Relaxed structures from a DFT study of an O vacancy near the interface of HfO2 on Ga-terminated GaAs(001)

They can include metastable forms and reference structures, such as a clean host or a free molecule. Learned potentials proposed many of the starting structures, and made any amorphous part.

A periodic cell (As40Ga48H2Hf38O86), relaxed in HSE06:
214
Lattice="11.3358 0 0 0 11.3358 0 0.2078 -0.655 27.7449" pbc="T T T"
Ga 8.1 0.518 0.217
Ga 3.383 10.862 0.236
Ga 6.173 2.479 0.318
Ga 5.527 8.317 0.258
Ga 11.041 3.02 0.389
Ga 2.493 5.555 0.481
Ga 0.385 8.168 0.59
Ga 8.695 5.542 0.79
As 7.211 9.76 1.532
As 4.418 1.296 1.613
As 9.908 1.317 1.726
As 4.21 6.871 1.75
As 1.68 9.814 1.775
As 1.341 4.041 1.898
As 7.155 4.091 1.908
As 10.123 7.02 2.019
Ga 2.953 2.635 3.12
Ga 5.804 11.148 3.056
Ga 0.121 11.235 3.079
Ga 5.7 5.555 3.197
Ga 8.579 8.502 3.176
Ga 8.607 2.694 3.279
Ga 2.917 8.327 3.254
Ga 0.104 5.527 3.401
As 7.165 1.232 4.592
As 1.517 1.267 4.568
As 4.319 4.096 4.589
As 7.168 6.993 4.564
As 4.374 9.79 4.57
As 10.05 9.857 4.583
As 9.983 4.103 4.719
As 1.547 6.953 4.728
Ga 8.619 -0.108 6.027
Ga 0.122 2.676 6.036
Ga 5.771 2.688 5.994
Ga 8.545 5.564 6.042
Ga 0.085 8.408 6.04
Ga 5.768 8.386 6.009
Ga 2.93 11.18 5.997
Ga 2.966 5.514 6.078
As 4.354 1.276 7.404
As 1.528 4.093 7.445
As 9.993 6.976 7.429
As 7.19 9.797 7.417
As 10.035 1.288 7.471
As 7.159 4.119 7.467
As 4.378 6.965 7.466
As 1.516 9.796 7.475
Ga 5.776 -0.121 8.83
Ga 2.98 2.703 8.832
Ga 0.087 5.529 8.802
Ga 8.578 8.385 8.84
Ga 0.096 -0.127 8.908
Ga 8.615 2.707 8.882
Ga 5.77 5.556 8.906
Ga 2.94 8.367 8.89
As 1.509 6.883 10.244
As 1.587 1.307 10.256
As 7.186 1.267 10.282
As 4.348 4.116 10.297
As 10.034 4.159 10.282
As 7.184 7.009 10.306
As 4.386 9.812 10.281
As 9.947 9.792 10.28
Ga 0.215 2.769 11.627
Ga 11.367 8.294 11.57
Ga 2.996 -0.087 11.698
Ga 5.789 2.699 11.685
Ga 2.905 5.494 11.737
Ga 8.614 5.597 11.688
Ga 8.499 -0.193 11.778
Ga 5.791 8.442 11.757
As 10.11 1.318 12.899
As 1.523 9.686 12.856
As 7.192 4.19 13.094
As 4.354 6.974 13.063
As 4.409 1.338 13.179
As 1.53 4.078 13.248
As 9.979 6.986 13.15
As 7.084 9.786 13.359
Ga 11.208 10.876 14.089
Ga 8.624 2.622 14.242
Ga 2.773 8.257 14.381
Ga 5.582 5.425 14.466
Ga 0.276 5.796 14.481
Ga 3.266 2.94 14.641
Ga 6.021 0.299 14.73
Ga 8.745 8.481 14.681
O 7.575 1.293 14.921
O 9.858 9.933 14.957
O 1.613 6.966 15.053
O 4.277 4.357 15.302
H 3.295 9.273 15.464
O 0.615 -0.147 15.759
O 9.087 2.961 16.028
O 3.137 1.966 16.158
O 5.976 5.989 16.18
O 11.143 5.401 16.256
O 8.251 7.737 16.336
O 5.872 0.758 16.547
O 10.896 8.085 16.505
O 5.521 9 16.711
Hf 7.872 1.452 17.01
O 3.437 7.187 17.049
Hf 10.517 10.166 16.962
Hf 1.712 0.888 17.076
Hf 1.368 6.947 17.124
O 8.809 -0.2 17.199
O 0.794 2.728 17.187
O 3.396 -0.251 17.325
Hf 10.436 3.796 17.294
Hf 4.23 5.211 17.25
Hf 6.467 7.504 17.418
O 2.211 5.113 17.667
Hf 3.775 9.165 17.676
O 1.684 8.925 17.777
Hf 9.734 7.322 17.916
Hf 4.606 1.411 18.024
O 11.418 0.236 18.217
O 4.087 3.467 18.287
O 9.26 5.297 18.285
O 9.231 2.32 18.545
O 6.622 2.063 18.583
O 5.313 6.129 18.678
O 10.316 9.142 18.755
Hf 1.982 3.543 18.912
O 0.192 6.902 18.867
O 7.905 7.813 18.877
O 2.486 1.542 18.998
O 11.272 3.883 19.208
O 4.902 8.551 19.29
O 4.962 0.195 19.511
Hf 0.903 8.965 19.681
Hf 10.595 1.131 19.842
O 2.5 7.327 20.066
O 2.689 10.099 20.1
Hf 9.613 4.717 20.182
Hf 7.664 2.129 20.305
O 8.833 0.454 20.409
Hf 4.475 6.798 20.514
O 2.273 4.574 20.642
O 0.208 10.745 20.697
O 7.699 4.135 20.816
Hf 7.921 8.078 20.821
Hf 4.822 10.026 20.775
O 0.783 1.891 21.06
O 9.716 2.762 21.08
O 9.242 6.542 21.081
Hf 2.276 0.437 21.179
O 6.754 9.71 21.216
O 4.981 4.828 21.253
O 6.421 6.847 21.28
Hf 1.422 6.38 21.512
O 0.437 8.18 21.528
O 11.121 5.105 21.554
O 9.242 9.387 21.626
O 6.795 1.182 21.827
O 3.482 2.191 21.798
O 4.374 8.345 21.958
Hf 8.048 -0.385 22.247
O 4.094 -0.108 22.216
Hf 3.433 4.091 22.307
Hf 11.259 3.16 22.448
Hf 6.647 5.043 22.354
O 3.191 6.236 22.456
Hf 11.046 9.865 22.64
O 1.569 10.772 22.806
Hf 10.004 6.344 23.094
O 9.853 0.172 23.19
O 1.638 3.896 23.246
O 7.94 6.337 23.299
Hf 4.61 1.408 23.443
O 6.276 3.139 23.403
O 0.651 6.437 23.542
O 9.893 4.271 23.557
Hf 4.103 7.653 23.848
O 10.091 8.35 23.769
O 0.278 2.017 24.038
O 5.512 5.631 24.026
O 7.558 10.233 24.018
O 3.881 3.391 24.268
O 4.309 9.792 24.469
O 2.929 1.101 24.56
O 5.975 7.989 24.565
O 2.253 8.305 24.555
O 11.451 10.254 24.841
Hf 2.362 10.378 24.757
O 5.941 0.777 24.872
Hf 7.096 2.51 25.088
Hf 1.877 2.935 25.113
Hf 10.498 0.736 25.154
O 3.318 6.137 25.244
O 9.064 2.185 25.327
O 9.593 6.308 25.274
Hf 7.361 6.564 25.254
Hf 6.143 9.829 25.289
O 7.725 4.464 25.398
Hf 1.365 6.587 25.435
Hf 9.831 4.294 25.586
O 0.585 4.585 25.596
Hf 4.724 4.72 25.723
Hf 9.862 8.847 25.66
O 7.939 8.378 26.093
O 9.42 -0.586 26.441
O 0.489 1.791 26.458
O 5.846 2.998 26.594
O 11.375 7.931 26.577
O 3.099 3.889 26.686
O 5.857 6.233 26.695
O 2.459 10.605 26.665
O 5.077 9.248 27.182
H 8.277 5.829 27.436
O 1.74 6.304 27.523
O 10.032 3.709 27.567

A periodic cell (As40Ga48H2Hf38O86, charge -1, net moment 1 μB), relaxed in HSE06:
214
Lattice="11.3358 0 0 0 11.3358 0 0.2078 -0.655 27.7449" pbc="T T T"
Ga 3.366 10.844 0.247
Ga 6.181 2.552 0.32
Ga 5.475 8.283 0.303
Ga 10.981 2.964 0.403
Ga 2.467 5.503 0.492
Ga 0.399 8.156 0.608
Ga 8.688 5.561 0.787
As 7.177 9.704 1.547
As 9.739 1.234 1.61
As 4.418 1.3 1.605
As 4.156 6.84 1.777
As 1.649 9.832 1.79
As 1.3 3.994 1.901
As 7.13 4.149 1.932
As 10.114 7.028 2.032
Ga 11.356 -0.065 3.021
Ga 5.79 11.128 3.04
Ga 2.934 2.605 3.118
Ga 8.58 2.667 3.222
Ga 5.67 5.575 3.232
Ga 8.532 8.481 3.199
Ga 2.88 8.329 3.26
Ga 0.082 5.508 3.395
As 1.463 1.251 4.549
As 7.138 1.231 4.58
As 4.288 4.086 4.595
As 7.139 6.987 4.61
As 4.345 9.791 4.572
As 10.02 9.857 4.578
As 9.945 4.081 4.698
As 1.515 6.946 4.731
Ga 8.594 -0.104 6.018
Ga 0.096 2.676 6.022
Ga 5.746 2.68 5.987
Ga 8.52 5.54 6.044
Ga 0.053 8.41 6.031
Ga 5.74 8.403 6.023
Ga 2.885 11.175 5.981
Ga 2.943 5.513 6.079
As 4.316 1.275 7.393
As 1.498 4.096 7.444
As 9.964 6.973 7.423
As 7.163 9.814 7.428
As 10.009 1.295 7.471
As 7.132 4.108 7.478
As 4.351 6.971 7.473
As 1.483 9.796 7.478
Ga 5.743 -0.104 8.83
Ga 2.957 2.707 8.825
Ga 11.398 5.537 8.8
Ga 8.554 8.39 8.834
Ga 0.07 -0.117 8.907
Ga 8.596 2.711 8.89
Ga 5.751 5.564 8.906
Ga 2.912 8.374 8.892
As 1.48 6.892 10.248
As 1.565 1.32 10.26
As 7.155 1.283 10.289
As 4.321 4.127 10.293
As 10.016 4.171 10.291
As 7.173 7.012 10.311
As 4.357 9.826 10.283
As 9.921 9.8 10.278
Ga 0.207 2.792 11.637
Ga 11.341 8.308 11.573
Ga 2.967 -0.074 11.705
Ga 5.77 2.732 11.689
Ga 2.88 5.503 11.735
Ga 8.608 5.61 11.709
Ga 5.769 8.451 11.741
Ga 8.472 -0.18 11.771
As 10.086 1.338 12.888
As 1.496 9.693 12.864
As 4.334 6.985 13.041
As 7.176 4.214 13.12
As 4.382 1.376 13.176
As 9.964 7.014 13.177
As 1.509 4.112 13.272
As 7.054 9.796 13.348
Ga 11.163 10.883 14.073
Ga 8.614 2.636 14.255
Ga 2.791 8.289 14.384
Ga 5.583 5.494 14.486
Ga 0.275 5.848 14.525
Ga 6.019 0.338 14.686
Ga 3.274 3.001 14.651
Ga 8.699 8.507 14.702
O 7.607 1.268 14.919
O 9.813 9.96 14.963
O 1.661 6.971 15.089
O 4.297 4.406 15.317
H 3.371 9.272 15.434
O 0.561 -0.104 15.736
O 9.058 2.982 16.049
O 3.134 2.042 16.175
O 5.954 6.096 16.193
O 11.089 5.458 16.283
O 8.235 7.799 16.376
O 5.837 0.853 16.483
O 10.934 8.138 16.498
O 5.511 9.12 16.843
Hf 1.664 0.941 17.027
Hf 7.841 1.465 17.024
Hf 10.489 10.197 16.962
O 0.788 2.788 17.142
O 3.326 -0.202 17.17
O 8.771 -0.181 17.216
Hf 1.441 7.029 17.153
O 3.501 7.275 17.183
Hf 10.419 3.828 17.299
Hf 4.244 5.263 17.273
Hf 6.411 7.576 17.511
O 2.22 5.154 17.658
O 1.72 8.991 17.806
Hf 9.751 7.328 17.88
Hf 3.811 9.345 17.887
Hf 4.56 1.39 17.958
O 11.386 0.297 18.192
O 4.09 3.482 18.276
O 9.284 5.316 18.319
O 6.565 1.969 18.643
O 9.183 2.352 18.567
O 5.361 6.071 18.721
O 10.316 9.16 18.743
Hf 2.01 3.566 18.888
O 0.223 6.95 18.861
O 7.94 7.796 18.901
O 2.498 1.542 18.96
O 4.913 -0.172 19.175
O 11.283 3.855 19.206
O 5.026 8.455 19.365
Hf 0.896 8.958 19.683
Hf 10.614 1.156 19.854
O 2.544 7.325 20.087
O 2.727 10.068 20.058
Hf 9.64 4.715 20.208
Hf 7.677 2.134 20.31
O 8.86 0.468 20.425
O 2.316 4.584 20.621
Hf 4.52 6.765 20.552
O 0.244 10.754 20.677
O 7.731 4.131 20.837
Hf 7.959 8.059 20.843
Hf 4.892 9.982 20.801
O 0.82 1.885 21.059
O 9.753 2.762 21.095
O 9.271 6.529 21.121
Hf 2.297 0.416 21.167
O 6.807 9.706 21.229
O 5.044 4.797 21.293
O 6.462 6.835 21.337
Hf 1.472 6.386 21.535
O 0.47 8.179 21.536
O 11.171 5.106 21.552
O 9.278 9.39 21.632
O 6.772 1.147 21.791
O 3.505 2.185 21.765
O 4.412 8.352 21.983
O 4.152 -0.081 22.141
Hf 8.09 -0.384 22.259
Hf 3.461 4.077 22.293
Hf 6.7 5.03 22.413
Hf 11.303 3.157 22.453
O 3.25 6.229 22.465
Hf 11.088 9.861 22.648
O 1.636 10.743 22.776
Hf 10.048 6.331 23.125
O 9.894 0.169 23.181
O 1.676 3.906 23.243
Hf 4.674 1.417 23.427
O 6.355 3.112 23.425
O 7.986 6.332 23.354
O 9.931 4.254 23.549
O 0.702 6.441 23.55
O 10.139 8.344 23.765
Hf 4.16 7.669 23.893
O 0.339 2.003 24.024
O 7.575 10.229 24.016
O 5.567 5.621 24.063
O 3.929 3.388 24.245
O 2.981 1.099 24.528
O 4.363 9.815 24.472
O 2.306 8.309 24.572
O 6.008 7.983 24.663
O 0.189 10.254 24.795
Hf 2.418 10.384 24.76
O 5.967 0.791 24.865
Hf 7.13 2.505 25.147
Hf 1.922 2.929 25.109
Hf 10.552 0.728 25.156
O 9.108 2.164 25.315
O 3.35 6.151 25.261
O 9.679 6.272 25.286
Hf 7.409 6.552 25.318
O 7.792 4.448 25.434
Hf 6.208 9.861 25.351
Hf 1.4 6.584 25.451
Hf 9.891 4.26 25.588
O 0.634 4.571 25.586
Hf 4.748 4.726 25.743
Hf 9.933 8.846 25.661
O 8.041 8.347 26.103
O 9.533 -0.604 26.396
O 0.499 1.808 26.458
O 5.813 3.059 26.58
O 11.442 7.94 26.583
O 3.103 3.875 26.68
O 5.88 6.204 26.736
O 2.468 10.639 26.663
O 4.986 9.165 27.203
H 8.287 5.877 27.444
O 1.735 6.27 27.54
O 10.032 3.719 27.579
Ga 8.039 -0.266 27.658

A periodic cell (As40Ga48H2Hf38O86, charge -2), relaxed in HSE06:
214
Lattice="11.3358 0 0 0 11.3358 0 0.2078 -0.655 27.7449" pbc="T T T"
Ga 5.489 8.294 0.32
Ga 3.394 10.882 0.274
Ga 11.012 2.979 0.404
Ga 2.698 5.378 0.526
Ga 4.909 3.662 0.619
Ga 0.513 8.046 0.624
Ga 8.675 5.551 0.801
As 9.767 1.244 1.619
As 4.481 1.296 1.62
As 7.234 9.656 1.572
As 1.66 9.822 1.78
As 1.335 3.984 1.903
As 7.101 4.099 1.862
As 4.174 6.927 1.855
As 10.146 6.995 2.026
Ga 5.831 11.106 3.029
Ga 0.029 11.254 3.012
Ga 2.929 2.529 3.11
Ga 8.563 2.67 3.195
Ga 5.738 5.586 3.219
Ga 8.563 8.435 3.209
Ga 2.912 8.403 3.306
Ga 0.103 5.483 3.388
As 1.452 1.23 4.576
As 7.15 1.232 4.581
As 4.293 4.086 4.556
As 7.161 6.984 4.648
As 4.375 9.831 4.626
As 10.026 9.847 4.58
As 9.942 4.074 4.694
As 1.529 6.954 4.721
Ga 8.601 -0.104 6.013
Ga 0.087 2.669 6.02
Ga 5.739 2.691 5.963
Ga 0.064 8.402 6.028
Ga 5.749 8.399 6.04
Ga 2.893 11.191 6.012
Ga 2.956 5.507 6.05
Ga 8.535 5.53 6.057
As 4.325 1.296 7.408
As 1.502 4.097 7.432
As 9.974 6.973 7.434
As 7.173 9.818 7.439
As 10.009 1.29 7.482
As 7.133 4.1 7.481
As 4.351 6.96 7.477
As 1.488 9.79 7.488
Ga 5.746 -0.099 8.83
Ga 2.957 2.721 8.826
Ga 0.071 5.533 8.795
Ga 8.56 8.39 8.837
Ga 0.072 -0.122 8.908
Ga 8.592 2.706 8.891
Ga 5.753 5.557 8.904
Ga 2.914 8.366 8.891
As 1.565 1.324 10.259
As 7.153 1.283 10.299
As 4.32 4.132 10.303
As 10.016 4.17 10.289
As 1.48 6.888 10.255
As 7.172 7.011 10.311
As 4.357 9.826 10.282
As 9.921 9.8 10.287
Ga 0.203 2.79 11.634
Ga 11.337 8.303 11.574
Ga 2.963 -0.074 11.699
Ga 5.764 2.732 11.692
Ga 2.879 5.505 11.74
Ga 8.606 5.608 11.705
Ga 5.765 8.449 11.737
Ga 8.468 -0.183 11.775
As 10.081 1.34 12.89
As 1.491 9.693 12.861
As 4.33 6.989 13.046
As 7.17 4.217 13.121
As 4.374 1.376 13.176
As 9.954 7.014 13.179
As 1.503 4.113 13.271
As 7.046 9.793 13.35
Ga 11.152 10.877 14.068
Ga 8.6 2.632 14.252
Ga 2.781 8.291 14.383
Ga 5.581 5.501 14.49
Ga 0.264 5.845 14.521
Ga 3.267 3.007 14.646
Ga 6.009 0.335 14.682
Ga 8.686 8.504 14.709
O 7.601 1.258 14.916
O 9.8 9.959 14.96
O 1.645 6.976 15.086
O 4.296 4.407 15.314
H 3.36 9.272 15.434
O 0.549 -0.112 15.731
O 9.03 2.985 16.046
O 3.116 2.052 16.172
O 5.94 6.108 16.199
O 11.067 5.455 16.273
O 8.217 7.807 16.385
O 5.82 0.864 16.475
O 10.913 8.136 16.496
O 5.492 9.128 16.845
Hf 1.645 0.944 17.017
Hf 7.826 1.464 17.024
Hf 10.476 10.196 16.96
O 0.761 2.79 17.121
Hf 1.423 7.037 17.149
O 3.309 -0.197 17.152
O 8.754 -0.184 17.213
O 3.484 7.281 17.187
Hf 10.394 3.832 17.293
Hf 4.23 5.272 17.269
Hf 6.387 7.587 17.528
O 2.202 5.154 17.625
O 1.699 9 17.796
Hf 4.541 1.395 17.948
Hf 9.731 7.334 17.886
Hf 3.791 9.358 17.892
O 11.367 0.304 18.182
O 4.075 3.488 18.266
O 9.263 5.321 18.316
O 6.546 1.968 18.642
O 9.164 2.346 18.559
O 5.342 6.07 18.723
O 10.302 9.163 18.742
O 2.477 1.548 18.935
Hf 1.986 3.57 18.857
O 0.208 6.949 18.852
O 7.924 7.805 18.911
O 4.898 -0.179 19.15
O 11.263 3.86 19.192
O 5.019 8.455 19.356
Hf 0.888 8.961 19.684
Hf 10.595 1.148 19.855
O 2.716 10.076 20.036
O 2.524 7.345 20.08
Hf 9.628 4.72 20.207
Hf 7.658 2.137 20.311
O 8.837 0.47 20.432
O 2.294 4.612 20.568
Hf 4.506 6.767 20.56
O 0.224 10.752 20.667
O 7.72 4.136 20.823
Hf 4.887 9.991 20.793
Hf 7.947 8.057 20.859
O 0.797 1.885 21.05
O 9.732 2.761 21.082
O 9.265 6.532 21.118
Hf 2.284 0.421 21.159
O 6.795 9.711 21.233
O 5.051 4.786 21.296
O 6.446 6.837 21.337
O 11.16 5.103 21.549
Hf 1.455 6.396 21.535
O 0.449 8.182 21.528
O 3.497 2.179 21.689
O 9.258 9.392 21.651
O 6.736 1.152 21.79
O 4.397 8.366 21.963
O 4.145 -0.071 22.121
Hf 3.428 4.065 22.221
Hf 8.073 -0.38 22.278
Hf 6.705 5.025 22.424
O 3.25 6.229 22.43
Hf 11.265 3.148 22.458
Hf 11.079 9.864 22.658
O 1.634 10.74 22.754
Hf 10.049 6.33 23.135
O 9.878 0.157 23.193
O 1.655 3.887 23.202
Hf 4.692 1.447 23.389
O 7.984 6.349 23.351
O 6.414 3.116 23.453
O 9.897 4.252 23.547
O 0.708 6.444 23.546
O 10.145 8.343 23.769
Hf 4.159 7.705 23.884
O 0.293 1.984 24.01
O 5.578 5.667 24.035
O 7.543 10.27 24.035
O 3.951 3.398 24.136
O 2.976 1.114 24.48
O 4.363 9.834 24.45
O 2.308 8.326 24.563
O 6.008 8.025 24.673
O 0.214 10.245 24.778
Hf 2.409 10.39 24.758
O 5.921 0.807 24.859
Hf 1.913 2.904 25.063
Hf 10.537 0.707 25.184
Hf 7.102 2.497 25.212
O 3.363 6.195 25.205
O 9.674 6.287 25.288
Hf 7.404 6.579 25.326
O 9.088 2.139 25.376
O 7.786 4.456 25.449
Hf 6.167 9.909 25.373
O 0.59 4.573 25.541
Hf 1.417 6.529 25.473
Hf 9.868 4.257 25.601
Hf 4.728 4.762 25.66
Hf 9.986 8.779 25.689
O 8.066 8.358 26.112
O 0.503 1.798 26.444
O 9.647 10.644 26.432
O 5.728 3.125 26.501
O 3.027 3.885 26.509
O 11.508 7.867 26.603
O 5.865 6.225 26.718
O 2.522 10.656 26.654
O 5.034 9.202 27.208
H 8.306 5.886 27.449
O 1.85 6.17 27.546
O 10.04 3.718 27.581
Ga 8.115 -0.309 27.672

A periodic cell (As40Ga48H2Hf38O86, charge -2), relaxed in HSE06:
214
Lattice="11.3358 0 0 0 11.3358 0 0.2078 -0.655 27.7449" pbc="T T T"
Ga 6.302 2.58 0.291
Ga 5.459 8.277 0.319
Ga 3.369 10.847 0.258
Ga 10.947 2.934 0.42
Ga 2.446 5.489 0.501
Ga 0.404 8.16 0.621
Ga 8.686 5.566 0.792
As 9.684 1.189 1.58
As 4.459 1.314 1.587
As 7.176 9.679 1.561
As 4.138 6.827 1.787
As 1.641 9.847 1.801
As 1.29 3.968 1.904
As 7.121 4.186 1.966
As 10.113 7.03 2.042
Ga 11.33 -0.029 3.007
Ga 5.792 11.118 3.024
Ga 2.948 2.578 3.1
Ga 8.586 2.66 3.196
Ga 8.511 8.469 3.216
Ga 5.662 5.593 3.257
Ga 2.872 8.333 3.258
Ga 0.079 5.496 3.391
As 1.464 1.247 4.553
As 7.139 1.23 4.574
As 4.281 4.078 4.597
As 7.132 6.986 4.647
As 4.343 9.791 4.576
As 10.019 9.856 4.575
As 9.94 4.074 4.7
As 1.51 6.941 4.732
Ga 8.592 -0.105 6.008
Ga 0.099 2.675 6.016
Ga 5.746 2.673 5.979
Ga 0.046 8.409 6.024
Ga 5.735 8.413 6.033
Ga 2.88 11.17 5.979
Ga 2.94 5.508 6.074
Ga 8.517 5.528 6.052
As 4.315 1.271 7.395
As 1.495 4.095 7.448
As 9.962 6.97 7.427
As 7.162 9.822 7.436
As 10.009 1.292 7.471
As 7.128 4.097 7.485
As 4.346 6.968 7.477
As 1.479 9.79 7.48
Ga 5.741 -0.101 8.833
Ga 2.957 2.705 8.821
Ga 11.396 5.536 8.8
Ga 8.552 8.389 8.831
Ga 0.068 -0.12 8.903
Ga 8.596 2.704 8.89
Ga 5.75 5.561 8.904
Ga 2.908 8.371 8.891
As 1.564 1.318 10.259
As 7.155 1.281 10.296
As 4.319 4.125 10.294
As 10.015 4.168 10.293
As 1.477 6.889 10.253
As 7.172 7.01 10.311
As 4.356 9.824 10.284
As 9.918 9.798 10.28
Ga 0.207 2.789 11.635
Ga 11.337 8.306 11.573
Ga 2.966 -0.076 11.702
Ga 5.77 2.733 11.689
Ga 2.88 5.5 11.734
Ga 8.607 5.609 11.707
Ga 5.767 8.448 11.74
Ga 8.471 -0.185 11.773
As 10.087 1.336 12.887
As 1.496 9.689 12.862
As 4.334 6.981 13.042
As 7.174 4.216 13.121
As 4.382 1.375 13.173
As 9.961 7.011 13.18
As 1.508 4.11 13.272
As 7.054 9.79 13.351
Ga 11.163 10.878 14.069
Ga 8.613 2.635 14.249
Ga 2.791 8.286 14.383
Ga 5.585 5.498 14.492
Ga 0.274 5.846 14.525
Ga 3.276 3.003 14.647
Ga 6.019 0.334 14.681
Ga 8.696 8.501 14.71
O 7.608 1.265 14.911
O 9.816 9.953 14.959
O 1.66 6.969 15.089
O 4.299 4.405 15.317
H 3.377 9.27 15.428
O 0.565 -0.112 15.729
O 9.053 2.983 16.041
O 3.136 2.039 16.168
O 5.954 6.097 16.2
O 11.09 5.451 16.279
O 8.232 7.8 16.384
O 5.838 0.85 16.476
O 10.93 8.13 16.497
O 5.508 9.118 16.847
Hf 1.665 0.94 17.02
Hf 7.845 1.461 17.018
Hf 10.494 10.19 16.958
O 0.786 2.783 17.131
O 3.327 -0.206 17.158
O 8.775 -0.185 17.204
Hf 1.442 7.026 17.156
O 3.501 7.271 17.185
Hf 10.418 3.823 17.298
Hf 4.244 5.261 17.276
Hf 6.403 7.576 17.528
O 2.22 5.148 17.655
O 1.718 8.991 17.798
Hf 9.748 7.327 17.887
Hf 3.809 9.349 17.896
Hf 4.562 1.383 17.953
O 11.389 0.293 18.181
O 4.092 3.476 18.271
O 9.283 5.313 18.318
O 9.188 2.346 18.549
O 6.567 1.963 18.634
O 5.36 6.062 18.725
O 10.319 9.159 18.739
O 2.501 1.538 18.947
Hf 2.01 3.562 18.89
O 0.223 6.947 18.858
O 7.939 7.791 18.91
O 4.913 -0.187 19.158
O 11.284 3.855 19.198
O 5.032 8.445 19.361
Hf 0.902 8.958 19.683
Hf 10.618 1.146 19.847
O 2.732 10.067 20.046
O 2.543 7.327 20.079
Hf 9.638 4.711 20.21
Hf 7.684 2.131 20.304
O 8.863 0.459 20.405
O 2.321 4.589 20.609
Hf 4.519 6.758 20.565
O 0.246 10.751 20.667
O 7.732 4.125 20.84
Hf 4.896 9.977 20.803
Hf 7.957 8.047 20.857
O 0.824 1.884 21.043
O 9.754 2.751 21.078
O 9.275 6.523 21.121
Hf 2.302 0.417 21.166
O 6.812 9.707 21.209
O 5.045 4.788 21.294
O 6.459 6.826 21.346
O 11.173 5.095 21.542
Hf 1.466 6.382 21.529
O 0.475 8.18 21.527
O 9.28 9.383 21.629
O 6.783 1.148 21.775
O 3.494 2.191 21.753
O 4.412 8.353 21.978
O 4.166 -0.069 22.124
Hf 8.095 -0.386 22.252
Hf 3.458 4.079 22.297
Hf 6.694 5.009 22.434
Hf 11.3 3.145 22.452
O 3.249 6.231 22.452
Hf 11.091 9.857 22.648
O 1.645 10.739 22.76
Hf 10.049 6.314 23.137
O 9.893 0.162 23.17
O 1.666 3.905 23.227
Hf 4.671 1.431 23.431
O 6.34 3.092 23.439
O 7.983 6.321 23.358
O 9.927 4.235 23.534
O 0.707 6.432 23.536
O 10.154 8.335 23.759
Hf 4.139 7.678 23.902
O 0.344 1.991 24.016
O 7.554 10.205 23.985
O 5.554 5.598 24.06
O 3.907 3.389 24.239
O 2.975 1.097 24.521
O 4.331 9.8 24.451
O 2.275 8.313 24.571
O 5.99 7.957 24.676
O 5.949 0.783 24.849
O 0.201 10.257 24.774
Hf 2.403 10.388 24.77
Hf 1.916 2.928 25.109
Hf 10.547 0.725 25.165
Hf 7.11 2.495 25.192
O 9.103 2.155 25.295
O 3.327 6.167 25.252
O 9.711 6.238 25.272
Hf 7.409 6.536 25.331
Hf 6.189 9.857 25.325
O 7.808 4.436 25.43
Hf 1.379 6.581 25.453
Hf 9.895 4.226 25.586
O 0.633 4.562 25.571
Hf 9.949 8.847 25.66
Hf 4.729 4.736 25.75
O 8.083 8.299 26.085
O 9.563 -0.617 26.38
O 0.479 1.814 26.457
O 5.767 3.123 26.556
O 11.448 7.943 26.593
O 3.074 3.879 26.674
O 5.874 6.197 26.74
O 2.469 10.652 26.669
O 4.921 9.112 27.196
Ga 7.813 -0.407 27.389
H 8.294 5.881 27.439
O 1.719 6.258 27.544
O 10.027 3.717 27.584
